Simulation summary

crystal, symmetry, system, experiment, method, remark, mean electron mass [electron masses]
LiIrS2, P-3m1, -, -, r²SCAN+D3(BJ), -, 0.57
ordered SrCaSi0.5Ge0.5, Imma, "(001) biaxial strain, ε = -1.5%", -, GLLB-SC, -, 0.41
ordered Ga0.2Al0.8Sb0.2As0.8, Imm2, -, -, HLE17, -, 0.11
Al2B4N3As3, Amm2, at the lattice parameters of Ga2B4N3As3, -, LDA, -, 0.43
silicon carbide, P3m1, -, SiC (phase not stated): electron mass = 0.6 m_e (mean value), LDA, -, 0.34
LuCoGaO4, Cm, at 3 GPa, -, r²SCAN, -, 0.40
LiHg2InSe2S2, P-4, "(001) in-plane biaxial strain of +2%, no out-of-plane cell relaxation", -, GGA-PBEsol, -, 0.09
MgBe3Se4, P-43m, "(001) biaxial strain, ε = -1.5%", -, GGA-PBEsol, -, 0.41
Ag3TlZrS4, P-43m, "(001) biaxial strain, ε = +1%", -, r²SCAN, doubtful, 0.67
MgAlInGeO6, R3, at the lattice parameters of MgAlInSnO6, -, GGA-PBEsol, -, 0.25
wurtzite AlAs, P63mc, "+2% uniaxial strain along [0001], other dimensions held", "unstrained AlAs (zincblende, F-43m): electron mass = 0.35 m_e (300 K)", PBEsol+D3, -, 0.29
Ca3GeSe4, P4/mmm, -, -, TASK, -, 0.18
Au2GeO3, Cc, -, -, GGA-PBEsol, -, 0.70
NaLiZnS2, P3m1, -, -, r²SCAN, -, 0.23
Ag4HF3, Pm-3m, -, -, GGA-PBEsol, -, 0.39
ordered CuGa0.5Al0.5O2, P-3m1, "(0001) biaxial strain, ε = +0.8%", -, optB88-vdW, -, 0.53
chalcopyrite silver aluminum telluride, -, -, -, r²SCAN-L, -, 0.14
ordered In0.6Al0.2Ga0.2P0.4As0.6, Pm, -, -, GGA-PBEsol, doubtful: the gap is so narrow that the bands may be inverted, 0.03
CaSn2O5, C2/c, -, -, vdW-DF-cx, -, 0.29
Ga2B4N3As3, Amm2, -, -, rVV10, doubtful, 0.46
LiLa2FeO6, R-3, [0001] axis strained uniaxially by +1.5%, -, HSE, not the ground state, 1.60
Cs2SrSnGeS4, Cm, -, -, GGA-PBEsol, -, 0.45
Rb2ZnSnTe4, I-42m, [001] axis strained uniaxially by -1%, -, GLLB-SC, -, 0.36
Se2S, P21, -, -, r²SCAN+D3(BJ), doubtful, 0.47